Relaxed structures from a DFT study of As on Si's site next to Ti on Si's site in SiC (P63mc)

They can include metastable forms and reference structures, such as a clean host or a free molecule. Learned potentials proposed many of the starting structures, and made any amorphous part.

A periodic cell (AsC200Si198Ti, charge +1), relaxed in HSE06:
400
Lattice="15.3638 0 0 -7.6819 13.3055 0 0 0 20.1123" pbc="T T T"
Si -1.538 2.661 0.004
C 3.073 -0.001 1.885
C 6.145 0 1.885
C 9.217 0 1.885
C 1.545 2.664 1.876
C 4.611 2.663 1.882
C 7.679 2.663 1.882
C 10.744 2.665 1.874
C 13.826 2.66 1.917
C 0.006 5.329 1.876
C 3.075 5.324 1.883
C 6.145 5.323 1.884
C 9.216 5.324 1.883
C 12.283 5.329 1.875
C -1.537 7.984 1.885
C 1.538 7.985 1.882
C 4.609 7.983 1.884
C 7.681 7.983 1.884
C 10.752 7.985 1.882
C -3.073 10.644 1.885
C 0 10.645 1.885
C 3.072 10.642 1.882
C 6.145 10.642 1.883
C 9.218 10.642 1.882
C 4.606 13.295 1.874
C 7.683 13.296 1.875
Si 0.025 1.757 2.491
Si 3.081 1.773 2.507
Si 6.146 1.774 2.51
Si 9.211 1.774 2.51
Si 12.259 1.756 2.49
Si 1.54 4.438 2.501
Si 4.611 4.436 2.51
Si 7.68 4.436 2.511
Si 10.75 4.437 2.507
Si -1.539 4.466 2.491
Si -3.077 7.102 2.51
Si 0.003 7.104 2.507
Si 3.074 7.098 2.51
Si 6.146 7.097 2.511
Si 9.217 7.098 2.511
Si -4.61 9.757 2.511
Si -1.537 9.76 2.511
Si 1.536 9.758 2.51
Si 4.609 9.756 2.511
Si 7.682 9.756 2.511
Si -6.143 12.412 2.51
Si -3.071 12.418 2.511
Si -0.001 12.418 2.512
Si 3.069 12.412 2.51
Si 6.145 12.415 2.507
C 0.108 1.71 4.364
C 12.173 1.707 4.36
C 3.098 1.772 4.405
C 6.146 1.773 4.404
C 9.194 1.774 4.404
C 1.54 4.438 4.402
C 4.611 4.436 4.405
C 7.679 4.436 4.405
C 10.751 4.437 4.403
C -1.539 4.562 4.364
C -3.084 7.116 4.405
C 0.011 7.12 4.405
C 3.074 7.098 4.405
C 6.145 7.097 4.405
C 9.216 7.098 4.405
C -4.608 9.758 4.404
C -1.537 9.761 4.405
C 1.535 9.759 4.404
C 4.608 9.755 4.405
C 7.682 9.755 4.405
C -6.134 12.399 4.405
C -3.07 12.417 4.405
C -0.002 12.417 4.405
C 3.06 12.398 4.404
C 6.145 12.415 4.403
Ti 13.815 2.654 4.914
Si 6.146 0 5.025
Si 1.568 2.657 4.994
Si 4.622 2.664 5.025
Si 7.672 2.663 5.027
Si 10.721 2.661 5.023
Si 3.081 5.327 5.022
Si 6.147 5.325 5.026
Si 9.213 5.326 5.025
Si 12.273 5.35 5.023
Si 0.012 5.352 4.994
Si -1.539 7.992 5.022
Si 1.545 7.994 5.025
Si 4.612 7.984 5.026
Si 7.68 7.983 5.026
Si 10.747 7.992 5.027
Si -3.073 10.645 5.025
Si 0 10.646 5.025
Si 3.069 10.635 5.027
Si 6.145 10.638 5.025
Si 9.221 10.634 5.027
Si -4.604 13.299 5.022
Si 1.531 13.303 5.025
Si 4.592 13.277 5.023
Si 7.696 13.277 5.023
C 3.077 -0.001 6.911
C 6.146 0 6.912
C 9.218 0 6.912
C 1.569 2.645 6.9
C 4.614 2.66 6.913
C 7.68 2.662 6.914
C 10.75 2.66 6.911
C -3.076 5.327 6.914
C 3.074 5.323 6.914
C 6.146 5.323 6.913
C 9.217 5.323 6.913
C 0.002 5.359 6.9
C -4.611 7.986 6.914
C -1.536 7.988 6.911
C 1.537 7.988 6.913
C 4.609 7.984 6.913
C 7.681 7.984 6.913
C -6.145 10.642 6.914
C -3.072 10.645 6.912
C 0 10.645 6.912
C 3.072 10.643 6.914
C 6.145 10.644 6.913
C -7.68 13.301 6.914
C 4.605 13.302 6.911
C 13.803 2.648 6.967
Si 1.543 0.858 7.549
Si 4.614 0.885 7.544
Si 7.682 0.887 7.543
Si 10.75 0.885 7.544
As 0.005 3.551 7.549
Si 6.15 3.55 7.546
Si 9.212 3.55 7.545
Si -1.559 6.231 7.549
Si 4.616 6.214 7.545
Si 7.681 6.211 7.543
Si 10.746 6.216 7.546
Si -3.076 8.875 7.543
Si 0 8.876 7.544
Si 3.077 8.874 7.546
Si 6.146 8.87 7.543
Si 9.216 8.87 7.545
Si -4.608 11.527 7.543
Si -1.536 11.532 7.543
Si 1.536 11.532 7.543
Si 4.607 11.525 7.545
Si 7.683 11.522 7.546
Si 13.823 0.855 7.555
Si 3.104 3.558 7.551
Si 12.261 3.561 7.555
Si 1.56 6.232 7.551
C 1.536 0.887 9.436
C 4.609 0.887 9.435
C 7.682 0.888 9.434
C 10.755 0.888 9.435
C 13.828 0.879 9.442
C 3.075 3.55 9.436
C 6.146 3.549 9.436
C 9.217 3.549 9.435
C 12.284 3.553 9.442
C -1.538 6.21 9.436
C 1.539 6.211 9.436
C 4.61 6.21 9.435
C 7.682 6.21 9.435
C 10.753 6.211 9.436
C -3.073 8.871 9.434
C 0 8.871 9.435
C 3.074 8.871 9.436
C 6.146 8.87 9.435
C 9.218 8.87 9.436
C -4.609 11.531 9.434
C -1.536 11.532 9.434
C 1.536 11.532 9.434
C 4.609 11.53 9.435
C 7.682 11.53 9.436
C 0.007 3.553 9.478
Si 6.147 -0.001 10.057
Si 9.217 0 10.058
Si 1.562 2.649 10.077
Si 13.804 2.648 10.07
Si 4.616 2.659 10.061
Si 7.682 2.66 10.058
Si 10.746 2.66 10.062
Si 3.078 5.326 10.064
Si 6.147 5.323 10.059
Si 9.216 5.323 10.059
Si 12.285 5.327 10.065
Si 0.001 5.351 10.077
Si -4.611 7.985 10.059
Si -1.538 7.991 10.06
Si 1.538 7.991 10.061
Si 4.61 7.985 10.059
Si 7.682 7.984 10.058
Si -6.145 10.643 10.059
Si -3.072 10.645 10.058
Si 0 10.647 10.057
Si 3.072 10.645 10.058
Si 6.145 10.643 10.059
Si -4.604 13.302 10.06
Si 4.603 13.3 10.062
Si 7.682 13.298 10.065
C 0.001 0 11.946
C 3.073 0 11.943
C 6.145 0 11.942
C 9.218 0 11.942
C 12.29 0 11.944
C -1.536 2.662 11.945
C 1.537 2.661 11.948
C 4.609 2.661 11.943
C 7.682 2.661 11.942
C 10.754 2.661 11.944
C -3.073 5.324 11.946
C 0 5.323 11.948
C 3.073 5.323 11.944
C 6.146 5.323 11.942
C 9.218 5.323 11.942
C -4.609 7.984 11.943
C -1.537 7.984 11.943
C 1.536 7.984 11.943
C 4.609 7.984 11.942
C 7.682 7.984 11.942
C -6.145 10.645 11.943
C -3.073 10.645 11.942
C 0 10.645 11.942
C 3.073 10.645 11.942
C 6.145 10.645 11.942
Si 0 1.771 12.577
Si 3.077 1.772 12.577
Si 6.147 1.773 12.573
Si 9.217 1.773 12.574
Si 12.287 1.772 12.576
Si -1.54 4.437 12.577
Si 1.539 4.437 12.577
Si 4.611 4.436 12.574
Si 7.682 4.435 12.572
Si 10.752 4.436 12.574
Si -3.074 7.099 12.575
Si 0 7.102 12.577
Si 3.074 7.099 12.574
Si 6.146 7.097 12.572
Si 9.218 7.097 12.572
Si -4.609 9.758 12.572
Si -1.537 9.759 12.573
Si 1.536 9.759 12.573
Si 4.609 9.758 12.572
Si 7.682 9.757 12.572
Si -6.144 12.417 12.575
Si -3.071 12.418 12.573
Si 0 12.419 12.572
Si 3.071 12.418 12.574
Si 6.145 12.417 12.574
C 0 1.775 14.464
C 3.073 1.774 14.465
C 6.145 1.774 14.462
C 9.218 1.774 14.463
C 12.291 1.775 14.464
C -1.537 4.435 14.464
C 1.536 4.436 14.464
C 4.609 4.435 14.463
C 7.682 4.435 14.462
C 10.754 4.436 14.463
C -3.073 7.097 14.464
C 0 7.097 14.465
C 3.072 7.097 14.463
C 6.145 7.097 14.462
C 9.218 7.097 14.462
C -4.609 9.758 14.462
C -1.537 9.758 14.463
C 1.536 9.758 14.462
C 4.609 9.758 14.462
C 7.682 9.758 14.462
C -6.145 12.419 14.464
C -3.073 12.419 14.462
C 0 12.419 14.462
C 3.072 12.419 14.463
C 6.145 12.419 14.463
Si 0 -0.001 15.085
Si 3.073 -0.001 15.085
Si 6.146 0 15.084
Si 9.218 0 15.084
Si 12.291 0 15.085
Si -1.537 2.661 15.086
Si 1.536 2.661 15.086
Si 4.61 2.661 15.085
Si 7.681 2.661 15.084
Si 10.754 2.662 15.085
Si -3.074 5.323 15.085
Si 0 5.323 15.086
Si 3.074 5.323 15.084
Si 6.146 5.323 15.084
Si 9.217 5.323 15.083
Si -4.61 7.984 15.084
Si -1.537 7.985 15.085
Si 1.537 7.985 15.085
Si 4.61 7.984 15.084
Si 7.682 7.984 15.084
Si -6.145 10.644 15.084
Si -3.073 10.645 15.084
Si 0 10.645 15.084
Si 3.072 10.645 15.084
Si 6.145 10.644 15.083
C -0.001 0 16.971
C 3.073 0 16.97
C 6.145 0 16.97
C 9.218 0 16.969
C 12.291 0 16.97
C -1.537 2.661 16.971
C 1.536 2.662 16.971
C 4.609 2.661 16.969
C 7.681 2.661 16.969
C 10.755 2.662 16.97
C -3.073 5.322 16.971
C 0 5.322 16.971
C 3.073 5.323 16.968
C 6.145 5.323 16.969
C 9.217 5.323 16.968
C -4.61 7.984 16.969
C -1.537 7.984 16.97
C 1.536 7.984 16.969
C 4.609 7.984 16.969
C 7.682 7.984 16.969
C -6.145 10.644 16.969
C -3.073 10.645 16.97
C 0 10.645 16.97
C 3.072 10.644 16.969
C 6.145 10.644 16.968
Si 1.537 0.886 17.597
Si 4.609 0.887 17.598
Si 7.681 0.887 17.597
Si 10.753 0.887 17.597
Si 13.827 0.888 17.599
Si -0.001 3.548 17.599
Si 3.074 3.549 17.596
Si 6.146 3.549 17.597
Si 9.216 3.549 17.595
Si 12.291 3.548 17.599
Si -1.537 6.211 17.597
Si 1.537 6.21 17.596
Si 4.61 6.21 17.597
Si 7.681 6.21 17.597
Si 10.753 6.21 17.595
Si -3.073 8.871 17.598
Si 0 8.871 17.598
Si 3.073 8.871 17.597
Si 6.145 8.87 17.597
Si 9.218 8.87 17.597
Si -4.609 11.531 17.598
Si -1.537 11.532 17.598
Si 1.536 11.532 17.597
Si 4.609 11.53 17.595
Si 7.682 11.53 17.595
C 1.537 0.887 19.488
C 4.609 0.887 19.49
C 7.681 0.887 19.49
C 10.753 0.887 19.488
C 13.827 0.888 19.493
C -0.002 3.548 19.494
C 3.075 3.55 19.486
C 6.145 3.549 19.488
C 12.291 3.548 19.493
C 9.215 3.55 19.486
C -1.537 6.21 19.488
C 1.538 6.211 19.486
C 4.61 6.21 19.488
C 7.681 6.21 19.488
C 10.752 6.211 19.486
C -3.074 8.871 19.49
C 0 8.871 19.49
C 3.073 8.87 19.488
C 6.145 8.87 19.488
C 9.217 8.87 19.488
C -4.61 11.531 19.49
C -1.537 11.532 19.49
C 1.536 11.531 19.49
C 4.609 11.528 19.486
C 7.681 11.529 19.486
Si 3.073 -0.001 20.109
Si 6.145 0 20.109
Si 9.217 0 20.109
Si 1.541 2.662 20.102
Si 4.61 2.662 20.107
Si 7.68 2.662 20.108
Si 10.749 2.662 20.102
Si 0.002 5.326 20.102
Si 3.074 5.324 20.106
Si 6.145 5.323 20.108
Si 9.216 5.323 20.107
Si 12.287 5.326 20.103
Si -4.611 7.984 20.108
Si -1.537 7.985 20.109
Si 1.537 7.985 20.107
Si 4.609 7.984 20.108
Si 7.681 7.983 20.109
Si -6.146 10.643 20.108
Si -3.073 10.645 20.11
Si 0 10.645 20.11
Si 3.072 10.643 20.108
Si 6.145 10.643 20.107
Si 4.607 13.3 20.102
Si 7.683 13.301 20.103

A periodic cell (AsC200Si198Ti, net moment 1 μB), relaxed in HSE06:
400
Lattice="15.3638 0 0 -7.6819 13.3055 0 0 0 20.1123" pbc="T T T"
Si 3.072 0 0
Si 6.145 0.001 -0.001
Si 9.219 0.001 0
Si -1.538 2.661 0.024
Si -1.538 7.983 0
Si -3.074 10.644 -0.001
Si 0 10.645 -0.001
C 6.145 0 1.885
C 9.218 0 1.885
C 1.547 2.664 1.87
C 4.611 2.662 1.882
C 7.677 2.663 1.881
C 10.738 2.667 1.865
C 13.824 2.66 1.936
C 0.007 5.331 1.87
C 3.072 5.322 1.883
C 6.144 5.323 1.883
C 9.214 5.324 1.882
C 12.277 5.333 1.867
C -1.538 7.984 1.886
C 1.538 7.985 1.882
C 4.608 7.982 1.883
C 7.68 7.982 1.883
C 10.75 7.986 1.881
C -3.074 10.644 1.885
C 0 10.645 1.885
C 3.072 10.64 1.881
C 6.145 10.641 1.882
C 9.217 10.64 1.881
C -4.61 13.304 1.886
C 4.606 13.289 1.865
C 7.684 13.288 1.867
Si 0.034 1.747 2.503
Si 12.246 1.749 2.507
Si 3.079 1.774 2.511
Si 6.146 1.775 2.512
Si 9.212 1.777 2.514
Si 1.533 4.434 2.503
Si 4.609 4.435 2.511
Si 7.68 4.436 2.512
Si 10.752 4.435 2.509
Si -1.543 4.479 2.503
Si -3.081 7.102 2.514
Si 0.003 7.102 2.511
Si 3.072 7.097 2.511
Si 6.144 7.096 2.512
Si 9.216 7.097 2.512
Si -4.612 9.756 2.513
Si -1.537 9.759 2.513
Si 1.537 9.758 2.512
Si 4.608 9.756 2.512
Si 7.681 9.756 2.512
Si -6.145 12.41 2.514
Si -3.072 12.418 2.513
Si 0 12.419 2.514
Si 3.072 12.412 2.514
Si 6.143 12.417 2.509
C 0.167 1.66 4.343
C 12.136 1.685 4.339
C -1.552 4.638 4.343
C 3.109 1.773 4.407
C 6.146 1.774 4.405
C 9.185 1.777 4.405
C 1.531 4.433 4.402
C 4.609 4.436 4.406
C 7.677 4.437 4.405
C 10.751 4.436 4.403
C -3.096 7.132 4.406
C 0.017 7.129 4.407
C 3.073 7.096 4.406
C 6.144 7.096 4.405
C 9.214 7.098 4.405
C -4.609 9.758 4.405
C -1.536 9.763 4.405
C 1.536 9.759 4.405
C 4.608 9.753 4.405
C 7.681 9.753 4.405
C -6.126 12.381 4.406
C -3.069 12.417 4.405
C -0.002 12.418 4.405
C 3.058 12.389 4.405
C 6.144 12.416 4.403
Ti -1.498 2.684 4.845
Si 6.147 0 5.024
Si 9.218 0 5.02
Si 1.563 2.643 4.993
Si 10.736 2.645 5.016
Si 4.624 2.662 5.025
Si 7.672 2.662 5.025
Si 3.072 5.322 5.021
Si 6.145 5.324 5.025
Si 9.217 5.322 5.023
Si -3.09 5.362 5.02
Si -0.003 5.356 4.993
Si -1.541 7.991 5.02
Si 1.544 7.996 5.025
Si 4.61 7.983 5.025
Si 7.679 7.982 5.025
Si 10.744 7.996 5.027
Si -3.074 10.644 5.024
Si 0.001 10.646 5.024
Si 3.069 10.636 5.025
Si 6.144 10.644 5.023
Si 9.223 10.63 5.027
Si -7.657 13.272 5.02
Si -4.605 13.299 5.02
Si 4.585 13.298 5.016
C 3.077 -0.001 6.911
C 6.147 0.001 6.913
C 9.219 0.001 6.911
C 12.288 -0.001 6.911
C 1.57 2.645 6.903
C 4.615 2.661 6.915
C 7.681 2.663 6.914
C 10.752 2.66 6.91
C -3.077 5.328 6.915
C 3.073 5.323 6.914
C 6.145 5.323 6.914
C 9.217 5.323 6.913
C 0.002 5.36 6.903
C -1.536 7.988 6.911
C 1.539 7.989 6.915
C 4.609 7.984 6.914
C 7.681 7.983 6.914
C 10.751 7.986 6.916
C -3.072 10.645 6.912
C 0.001 10.646 6.913
C 3.073 10.643 6.914
C 6.145 10.644 6.913
C 9.218 10.641 6.916
C -7.679 13.299 6.915
C 13.807 2.65 6.971
Si 1.54 0.86 7.547
Si 4.613 0.886 7.542
Si 7.684 0.888 7.54
Si 10.756 0.888 7.538
Si 13.822 0.876 7.542
As -0.007 3.544 7.549
Si 6.151 3.55 7.545
Si 9.219 3.548 7.54
Si 12.279 3.55 7.542
Si 3.099 3.556 7.549
Si -1.558 6.226 7.547
Si 1.556 6.229 7.549
Si 4.614 6.213 7.543
Si 7.682 6.21 7.541
Si 10.75 6.212 7.544
Si -3.076 8.873 7.541
Si 0 8.876 7.542
Si 3.077 8.875 7.545
Si 6.146 8.871 7.541
Si 9.216 8.87 7.545
Si -4.609 11.527 7.541
Si -1.535 11.533 7.54
Si 1.538 11.534 7.54
Si 4.609 11.533 7.54
Si 7.682 11.526 7.544
C 1.537 0.888 9.437
C 4.61 0.888 9.435
C 7.683 0.888 9.434
C 10.757 0.889 9.434
C 13.831 0.879 9.442
C 6.148 3.55 9.436
C 9.218 3.55 9.434
C 3.078 3.55 9.438
C 12.285 3.556 9.442
C -1.536 6.21 9.437
C 1.541 6.213 9.438
C 4.61 6.21 9.435
C 7.682 6.21 9.434
C 10.753 6.212 9.437
C -3.073 8.871 9.434
C 0.001 8.872 9.435
C 3.075 8.872 9.436
C 6.146 8.871 9.434
C 9.218 8.871 9.437
C -4.609 11.532 9.434
C -1.536 11.532 9.433
C 1.537 11.533 9.434
C 4.61 11.531 9.434
C 7.683 11.53 9.437
C 0.017 3.558 9.49
Si 6.148 0 10.055
Si 9.22 0.002 10.055
Si 1.562 2.652 10.078
Si 4.617 2.66 10.059
Si 7.684 2.661 10.056
Si 10.752 2.662 10.058
Si 13.809 2.651 10.064
Si 0.004 5.349 10.078
Si 3.078 5.326 10.062
Si 6.148 5.323 10.057
Si 9.218 5.323 10.056
Si 12.286 5.325 10.062
Si -4.61 7.985 10.057
Si -1.537 7.989 10.058
Si 1.539 7.991 10.059
Si 4.611 7.985 10.057
Si 7.682 7.984 10.056
Si -6.145 10.644 10.057
Si -3.072 10.646 10.056
Si 0.001 10.648 10.055
Si 3.074 10.647 10.056
Si 6.145 10.644 10.056
Si -4.605 13.303 10.058
Si 4.608 13.303 10.058
Si 7.681 13.301 10.062
C 0.002 0 11.946
C 3.074 0 11.943
C 6.146 0.001 11.941
C 9.219 0.001 11.942
C 12.291 0.001 11.944
C -1.535 2.663 11.945
C 4.611 2.661 11.943
C 7.683 2.662 11.942
C 10.755 2.662 11.944
C -3.072 5.325 11.946
C 3.074 5.323 11.944
C 6.146 5.323 11.942
C 9.219 5.323 11.942
C -4.608 7.985 11.943
C -1.536 7.985 11.943
C 1.537 7.985 11.943
C 4.61 7.984 11.942
C 7.682 7.984 11.942
C -6.144 10.645 11.943
C -3.072 10.645 11.941
C 0.001 10.646 11.941
C 3.073 10.646 11.942
C 6.146 10.645 11.942
C 1.54 2.661 11.952
C 0.001 5.326 11.952
Si 0 1.772 12.576
Si 3.078 1.772 12.578
Si 6.148 1.774 12.571
Si 9.219 1.774 12.572
Si 12.289 1.774 12.574
Si -1.539 4.437 12.576
Si 1.539 4.437 12.578
Si 4.612 4.436 12.573
Si 7.683 4.436 12.571
Si 10.754 4.436 12.572
Si -3.073 7.099 12.574
Si 0 7.103 12.578
Si 3.074 7.099 12.573
Si 6.146 7.097 12.571
Si 9.219 7.097 12.571
Si -4.608 9.758 12.571
Si -1.536 9.76 12.572
Si 1.537 9.76 12.571
Si 4.609 9.759 12.571
Si 7.682 9.758 12.571
Si -6.144 12.418 12.574
Si -3.071 12.418 12.572
Si 0.001 12.42 12.571
Si 3.073 12.42 12.572
Si 6.145 12.418 12.573
C 0 1.775 14.465
C 3.074 1.774 14.466
C 6.146 1.774 14.462
C 9.219 1.775 14.463
C 12.292 1.775 14.464
C -1.536 4.436 14.465
C 1.537 4.436 14.465
C 4.61 4.435 14.462
C 7.682 4.435 14.461
C 10.755 4.436 14.463
C -3.072 7.097 14.464
C 0 7.098 14.466
C 3.073 7.097 14.462
C 6.146 7.097 14.462
C 9.219 7.097 14.461
C -4.608 9.758 14.462
C -1.536 9.758 14.462
C 1.536 9.758 14.462
C 4.609 9.758 14.461
C 7.682 9.758 14.461
C -6.145 12.419 14.464
C -3.072 12.419 14.462
C 0 12.419 14.462
C 3.073 12.419 14.463
C 6.146 12.419 14.463
Si 0 0 15.086
Si 3.074 -0.001 15.086
Si 6.146 0 15.084
Si 9.218 0 15.084
Si 12.292 0 15.085
Si -1.537 2.661 15.087
Si 1.536 2.661 15.087
Si 4.611 2.661 15.085
Si 7.682 2.661 15.083
Si 10.755 2.662 15.085
Si -3.073 5.323 15.086
Si 0 5.323 15.087
Si 3.074 5.323 15.084
Si 6.146 5.323 15.083
Si 9.218 5.323 15.082
Si -4.609 7.985 15.084
Si -1.537 7.985 15.086
Si 1.537 7.985 15.085
Si 4.61 7.984 15.083
Si 7.682 7.984 15.083
Si -6.145 10.644 15.084
Si -3.073 10.645 15.085
Si 0 10.646 15.084
Si 3.073 10.645 15.083
Si 6.146 10.644 15.082
C -0.001 0 16.971
C 3.073 0 16.97
C 6.145 0 16.969
C 9.218 0 16.968
C 12.292 0 16.97
C -1.537 2.661 16.97
C 1.536 2.662 16.971
C 4.61 2.661 16.968
C 7.681 2.661 16.967
C 10.755 2.662 16.97
C -3.073 5.322 16.971
C 0 5.322 16.971
C 3.073 5.323 16.967
C 6.145 5.323 16.968
C 9.217 5.323 16.966
C -4.61 7.984 16.967
C -1.537 7.985 16.97
C 1.536 7.984 16.968
C 4.609 7.983 16.968
C 7.681 7.983 16.967
C -6.145 10.644 16.967
C -3.073 10.645 16.97
C 0 10.645 16.969
C 3.072 10.644 16.967
C 6.145 10.643 16.966
Si 1.537 0.886 17.598
Si 4.609 0.887 17.599
Si 7.682 0.887 17.598
Si 10.754 0.887 17.598
Si 13.827 0.889 17.603
Si -0.003 3.547 17.603
Si 3.074 3.549 17.596
Si 6.146 3.549 17.597
Si 9.216 3.55 17.595
Si 12.292 3.547 17.603
Si -1.537 6.211 17.598
Si 1.537 6.21 17.596
Si 4.609 6.21 17.597
Si 7.681 6.21 17.597
Si 10.752 6.21 17.595
Si -3.074 8.871 17.599
Si 0 8.871 17.599
Si 3.073 8.871 17.597
Si 6.145 8.87 17.597
Si 9.217 8.87 17.597
Si -4.61 11.531 17.599
Si -1.537 11.532 17.599
Si 1.536 11.532 17.598
Si 4.609 11.53 17.595
Si 7.681 11.529 17.595
C 1.537 0.886 19.487
C 4.609 0.887 19.49
C 7.681 0.887 19.489
C 10.753 0.887 19.486
C 13.827 0.889 19.496
C -0.003 3.547 19.496
C 3.075 3.55 19.485
C 6.145 3.549 19.487
C 12.293 3.547 19.496
C 9.214 3.551 19.482
C -1.538 6.211 19.487
C 1.539 6.211 19.485
C 4.609 6.209 19.488
C 7.68 6.21 19.487
C 10.749 6.211 19.483
C -3.074 8.87 19.49
C -0.001 8.871 19.49
C 3.073 8.87 19.487
C 6.144 8.869 19.487
C 9.216 8.87 19.487
C -4.61 11.531 19.49
C -1.537 11.532 19.49
C 1.536 11.531 19.489
C 4.609 11.527 19.482
C 7.681 11.527 19.483
Si 1.54 2.662 20.105
Si 4.61 2.662 20.109
Si 7.681 2.663 20.109
Si 10.748 2.664 20.104
Si 0.002 5.326 20.105
Si 3.073 5.323 20.109
Si 6.145 5.322 20.11
Si 9.216 5.323 20.109
Si 12.284 5.326 20.104
Si 1.537 7.984 20.109
Si 4.608 7.983 20.11
Si 7.68 7.983 20.11
Si 10.752 7.983 20.109
Si 3.073 10.643 20.109
Si 6.144 10.642 20.109
Si 9.217 10.642 20.109
Si 4.607 13.299 20.104
Si 7.682 13.298 20.104
